PBr3 [R-3] by hybrid DFT (HSE06) → theoretical least direct gap 3.94 eV